Computed values

[scalar-relativistic LDA] pair of neutral Ne and Al atoms in vacuum, zero of energy at infinitely separated atoms, lowest electronic state obtained (remark: not checked against measurements): energy relative to the separated atoms at R = 0.4 Å = 629.3 eV, energy relative to the separated atoms at R = 0.45 Å = 462.0 eV, energy relative to the separated atoms at R = 0.5 Å = 350.7 eV, energy relative to the separated atoms at R = 0.6 Å = 222.7 eV, energy relative to the separated atoms at R = 0.7 Å = 146.1 eV, energy relative to the separated atoms at R = 0.8 Å = 86.51 eV
[scalar-relativistic MP2] pair of neutral Ru and W atoms in vacuum, zero of energy at infinitely separated atoms, lowest electronic state obtained (remark: not checked against measurements; lacks spin-orbit coupling, which matters here; less sure, as one determinant describes the pair poorly; far from CCSD(T), as second order isn't enough): energy relative to the separated atoms at R = 2 Å = -6.998 eV
[scalar-relativistic MP2] an isolated pair of neutral Mn and Rh atoms, lowest electronic state found, relative to the separate atoms (remark: not checked against measurements): energy relative to the separated atoms at R = 1.6 Å = 3.733 eV, energy relative to the separated atoms at R = 1.8 Å = 0.549 eV, energy relative to the separated atoms at R = 2 Å = -1.107 eV
[scalar-relativistic ωB97M-V] pair of neutral Cr and Pt atoms in vacuum, zero of energy at infinitely separated atoms, lowest electronic state obtained (remark: not checked against measurements): energy relative to the separated atoms at R = 0.7 Å = 717.7 eV, energy relative to the separated atoms at R = 0.8 Å = 408.8 eV, energy relative to the separated atoms at R = 0.9 Å = 240.7 eV
[scalar-relativistic CCSD(T)] pair of neutral Si and Pd atoms in vacuum, zero of energy at infinitely separated atoms, lowest electronic state obtained (remark: not checked against measurements): energy relative to the separated atoms at R = 1.2 Å = 35.49 eV, energy relative to the separated atoms at R = 1.3 Å = 20.73 eV, energy relative to the separated atoms at R = 1.4 Å = 11.36 eV, energy relative to the separated atoms at R = 1.5 Å = 5.443 eV, energy relative to the separated atoms at R = 1.6 Å = 1.687 eV, energy relative to the separated atoms at R = 1.8 Å = -2.078 eV
[scalar-relativistic ωB97M-V] pair of neutral F and Ar atoms in vacuum, zero of energy at infinitely separated atoms, lowest electronic state obtained (remark: not checked against measurements): energy relative to the separated atoms at R = 1.4 Å = 6.101 eV, energy relative to the separated atoms at R = 1.5 Å = 4.098 eV, energy relative to the separated atoms at R = 1.6 Å = 2.685 eV, energy relative to the separated atoms at R = 1.8 Å = 1.067 eV, energy relative to the separated atoms at R = 2 Å = 0.379 eV, energy relative to the separated atoms at R = 2.2 Å = 0.109 eV
[scalar-relativistic ωB97M-V] pair of neutral Fe and Co atoms in vacuum, zero of energy at infinitely separated atoms, lowest electronic state obtained (remark: not checked against measurements): energy relative to the separated atoms at R = 2 Å = 0.041 eV
[scalar-relativistic MP2] pair of neutral Si and Cl atoms in vacuum, zero of energy at infinitely separated atoms, lowest electronic state obtained (remark: not checked against measurements): energy relative to the separated atoms at R = 0.125 Å = 11900.7 eV, energy relative to the separated atoms at R = 0.15 Å = 8697.3 eV, energy relative to the separated atoms at R = 0.2 Å = 5033.6 eV, energy relative to the separated atoms at R = 0.25 Å = 3163.4 eV, energy relative to the separated atoms at R = 0.3 Å = 2139.5 eV, energy relative to the separated atoms at R = 0.35 Å = 1545.1 eV
[scalar-relativistic ωB97M-V] pair of neutral Mn atoms in vacuum, zero of energy at infinitely separated atoms, lowest electronic state obtained (remark: not checked against measurements): energy relative to the separated atoms at R = 1.8 Å = 3.427 eV, energy relative to the separated atoms at R = 2 Å = 2.240 eV, energy relative to the separated atoms at R = 2.2 Å = 1.352 eV, energy relative to the separated atoms at R = 2.4 Å = 1.080 eV
[scalar-relativistic Hartree-Fock] pair of neutral La and Hf atoms in vacuum, zero of energy at infinitely separated atoms, lowest electronic state obtained (remark: not checked against measurements): energy relative to the separated atoms at R = 0.4 Å = 8580.2 eV, energy relative to the separated atoms at R = 0.45 Å = 5913.6 eV, energy relative to the separated atoms at R = 0.5 Å = 4219.5 eV, energy relative to the separated atoms at R = 0.6 Å = 2303.5 eV, energy relative to the separated atoms at R = 0.7 Å = 1317.6 eV, energy relative to the separated atoms at R = 0.8 Å = 786.5 eV
[scalar-relativistic r²SCAN] pair of neutral Ne and Re atoms in vacuum, zero of energy at infinitely separated atoms, lowest electronic state obtained (remark: not checked against measurements; lacks spin-orbit coupling, which matters here): energy relative to the separated atoms at R = 1.5 Å = 9.524 eV, energy relative to the separated atoms at R = 1.6 Å = 6.708 eV, energy relative to the separated atoms at R = 1.8 Å = 3.182 eV, energy relative to the separated atoms at R = 2 Å = 1.583 eV, energy relative to the separated atoms at R = 2.2 Å = 0.840 eV, energy relative to the separated atoms at R = 2.4 Å = 0.465 eV
[scalar-relativistic MP2] pair of neutral Be and Hf atoms in vacuum, zero of energy at infinitely separated atoms, lowest electronic state obtained (remark: not checked against measurements): energy relative to the separated atoms at R = 0.45 Å = 630.4 eV, energy relative to the separated atoms at R = 0.5 Å = 458.6 eV, energy relative to the separated atoms at R = 0.6 Å = 258.1 eV
[scalar-relativistic LDA] an isolated pair of neutral Ti and Pd atoms, lowest electronic state found, relative to the separate atoms (remark: not checked against measurements): energy relative to the separated atoms at R = 0.6 Å = 964.9 eV, energy relative to the separated atoms at R = 0.7 Å = 536.8 eV, energy relative to the separated atoms at R = 0.8 Å = 305.5 eV, energy relative to the separated atoms at R = 0.9 Å = 180.1 eV, energy relative to the separated atoms at R = 1 Å = 108.7 eV, energy relative to the separated atoms at R = 1.1 Å = 65.75 eV
[scalar-relativistic MP2] pair of neutral In and Xe atoms in vacuum, zero of energy at infinitely separated atoms, lowest electronic state obtained (remark: not checked against measurements; less sure, as one determinant describes the pair poorly): energy relative to the separated atoms at R = 0.6 Å = 2047.6 eV, energy relative to the separated atoms at R = 0.8 Å = 764.3 eV
[scalar-relativistic CCSD(T)] pair of neutral K and Pt atoms in vacuum, zero of energy at infinitely separated atoms, lowest electronic state obtained (remark: not checked against measurements): energy relative to the separated atoms at R = 0.4 Å = 3947.0 eV, energy relative to the separated atoms at R = 0.45 Å = 2784.2 eV, energy relative to the separated atoms at R = 0.5 Å = 2012.9 eV, energy relative to the separated atoms at R = 0.6 Å = 1125.0 eV, energy relative to the separated atoms at R = 0.7 Å = 658.4 eV, energy relative to the separated atoms at R = 0.8 Å = 389.0 eV
[scalar-relativistic Hartree-Fock] pair of neutral Cl and Ta atoms in vacuum, zero of energy at infinitely separated atoms, lowest electronic state obtained (remark: not checked against measurements; lacks spin-orbit coupling, which matters here): energy relative to the separated atoms at R = 1 Å = 136.9 eV, energy relative to the separated atoms at R = 1.1 Å = 88.99 eV, energy relative to the separated atoms at R = 1.2 Å = 58.86 eV, energy relative to the separated atoms at R = 1.3 Å = 38.14 eV, energy relative to the separated atoms at R = 1.4 Å = 24.33 eV, energy relative to the separated atoms at R = 1.5 Å = 14.95 eV
[scalar-relativistic CCSD(T)] pair of neutral As and Tc atoms in vacuum, zero of energy at infinitely separated atoms, lowest electronic state obtained (remark: not checked against measurements; less sure, as one determinant describes the pair poorly): energy relative to the separated atoms at R = 1.2 Å = 65.54 eV
[scalar-relativistic MP2] pair of neutral Mg and Ti atoms in vacuum, zero of energy at infinitely separated atoms, lowest electronic state obtained (remark: not checked against measurements): energy relative to the separated atoms at R = 0.15 Å = 9353.2 eV, energy relative to the separated atoms at R = 0.2 Å = 5352.2 eV, energy relative to the separated atoms at R = 0.25 Å = 3358.6 eV, energy relative to the separated atoms at R = 0.3 Å = 2279.0 eV, energy relative to the separated atoms at R = 0.35 Å = 1625.1 eV, energy relative to the separated atoms at R = 0.4 Å = 1141.5 eV
[scalar-relativistic r²SCAN] pair of neutral Zn and Ir atoms in vacuum, zero of energy at infinitely separated atoms, lowest electronic state obtained (remark: not checked against measurements; lacks spin-orbit coupling, which matters here): energy relative to the separated atoms at R = 1.6 Å = 9.747 eV, energy relative to the separated atoms at R = 1.8 Å = 2.609 eV, energy relative to the separated atoms at R = 2 Å = -0.119 eV, energy relative to the separated atoms at R = 2.2 Å = -1.182 eV
[scalar-relativistic ωB97M-V] pair of neutral Cu and I atoms in vacuum, zero of energy at infinitely separated atoms, lowest electronic state obtained (remark: not checked against measurements): energy relative to the separated atoms at R = 0.3 Å = 9356.9 eV, energy relative to the separated atoms at R = 0.35 Å = 6286.8 eV, energy relative to the separated atoms at R = 0.4 Å = 4421.5 eV, energy relative to the separated atoms at R = 0.45 Å = 3140.1 eV, energy relative to the separated atoms at R = 0.5 Å = 2236.8 eV, energy relative to the separated atoms at R = 0.6 Å = 1218.5 eV
[scalar-relativistic r²SCAN] pair of neutral Na and Ga atoms in vacuum, zero of energy at infinitely separated atoms, lowest electronic state obtained (remark: not checked against measurements): energy relative to the separated atoms at R = 0.45 Å = 926.3 eV, energy relative to the separated atoms at R = 0.5 Å = 682.1 eV, energy relative to the separated atoms at R = 0.6 Å = 395.5 eV, energy relative to the separated atoms at R = 0.7 Å = 243.0 eV, energy relative to the separated atoms at R = 0.8 Å = 146.8 eV, energy relative to the separated atoms at R = 0.9 Å = 88.49 eV
[scalar-relativistic CCSD(T)] pair of neutral Ti and Tl atoms in vacuum, zero of energy at infinitely separated atoms, lowest electronic state obtained (remark: not checked against measurements; lacks spin-orbit coupling, which matters here): energy relative to the separated atoms at R = 1.1 Å = 121.1 eV, energy relative to the separated atoms at R = 1.2 Å = 81.52 eV, energy relative to the separated atoms at R = 1.3 Å = 55.40 eV, energy relative to the separated atoms at R = 1.4 Å = 37.95 eV, energy relative to the separated atoms at R = 1.5 Å = 26.13 eV, energy relative to the separated atoms at R = 1.6 Å = 18.06 eV
[scalar-relativistic Hartree-Fock] pair of neutral Ti and Xe atoms in vacuum, zero of energy at infinitely separated atoms, lowest electronic state obtained (remark: not checked against measurements): energy relative to the separated atoms at R = 0.6 Å = 1097.1 eV, energy relative to the separated atoms at R = 0.7 Å = 656.0 eV, energy relative to the separated atoms at R = 0.8 Å = 422.7 eV, energy relative to the separated atoms at R = 0.9 Å = 285.6 eV, energy relative to the separated atoms at R = 1 Å = 195.5 eV, energy relative to the separated atoms at R = 1.1 Å = 133.4 eV
[scalar-relativistic MP2] pair of neutral F and Mn atoms in vacuum, zero of energy at infinitely separated atoms, lowest electronic state obtained (remark: not checked against measurements): energy relative to the separated atoms at R = 1.5 Å = -2.773 eV
[scalar-relativistic CCSD(T)] an isolated pair of neutral Li and F atoms, lowest electronic state found, relative to the separate atoms (remark: not checked against measurements): energy relative to the separated atoms at R = 0.05 Å = 5698.5 eV, energy relative to the separated atoms at R = 0.07 Å = 3667.3 eV, energy relative to the separated atoms at R = 0.2 Å = 690.8 eV, energy relative to the separated atoms at R = 0.25 Å = 433.2 eV, energy relative to the separated atoms at R = 0.3 Å = 285.1 eV, energy relative to the separated atoms at R = 0.35 Å = 196.1 eV
[scalar-relativistic r²SCAN] pair of neutral V and Hf atoms in vacuum, zero of energy at infinitely separated atoms, lowest electronic state obtained (remark: not checked against measurements; r2SCAN's free V atom has a configuration that isn't the lowest in CCSD(T); lacks spin-orbit coupling, which matters here): energy relative to the separated atoms at R = 1.6 Å = 2.948 eV, energy relative to the separated atoms at R = 1.8 Å = -0.866 eV, energy relative to the separated atoms at R = 2 Å = -1.806 eV
[scalar-relativistic LDA] pair of neutral K and Te atoms in vacuum, zero of energy at infinitely separated atoms, lowest electronic state obtained (remark: not checked against measurements): energy relative to the separated atoms at R = 0.6 Å = 1007.7 eV, energy relative to the separated atoms at R = 0.7 Å = 599.8 eV, energy relative to the separated atoms at R = 0.8 Å = 379.5 eV, energy relative to the separated atoms at R = 0.9 Å = 252.2 eV, energy relative to the separated atoms at R = 1 Å = 171.9 eV, energy relative to the separated atoms at R = 1.1 Å = 118.3 eV
[scalar-relativistic ωB97M-V] an isolated pair of neutral Fe and Ga atoms, lowest electronic state found, relative to the separate atoms (remark: not checked against measurements): energy relative to the separated atoms at R = 0.6 Å = 678.8 eV, energy relative to the separated atoms at R = 0.7 Å = 401.2 eV, energy relative to the separated atoms at R = 0.8 Å = 246.7 eV, energy relative to the separated atoms at R = 0.9 Å = 151.8 eV, energy relative to the separated atoms at R = 1 Å = 93.89 eV, energy relative to the separated atoms at R = 1.1 Å = 59.07 eV
[scalar-relativistic CCSD(T)] pair of neutral N and Sr atoms in vacuum, zero of energy at infinitely separated atoms, lowest electronic state obtained (remark: not checked against measurements): energy relative to the separated atoms at R = 1.1 Å = 25.64 eV, energy relative to the separated atoms at R = 1.2 Å = 15.39 eV, energy relative to the separated atoms at R = 1.3 Å = 9.256 eV, energy relative to the separated atoms at R = 1.4 Å = 5.463 eV, energy relative to the separated atoms at R = 1.5 Å = 3.010 eV, energy relative to the separated atoms at R = 1.6 Å = 1.375 eV
[scalar-relativistic Hartree-Fock] pair of neutral Ni and In atoms in vacuum, zero of energy at infinitely separated atoms, lowest electronic state obtained (remark: not checked against measurements): energy relative to the separated atoms at R = 2.2 Å = 1.508 eV
[scalar-relativistic r²SCAN] an isolated pair of neutral B and Cd atoms, lowest electronic state found, relative to the separate atoms (remark: not checked against measurements): energy relative to the separated atoms at R = 0.9 Å = 65.09 eV, energy relative to the separated atoms at R = 1 Å = 41.28 eV, energy relative to the separated atoms at R = 1.1 Å = 26.82 eV, energy relative to the separated atoms at R = 1.2 Å = 17.62 eV, energy relative to the separated atoms at R = 1.3 Å = 11.56 eV, energy relative to the separated atoms at R = 1.4 Å = 7.495 eV
[scalar-relativistic LDA] pair of neutral Br and Hf atoms in vacuum, zero of energy at infinitely separated atoms, lowest electronic state obtained (remark: not checked against measurements): energy relative to the separated atoms at R = 0.8 Å = 508.7 eV, energy relative to the separated atoms at R = 0.9 Å = 313.8 eV, energy relative to the separated atoms at R = 1 Å = 197.9 eV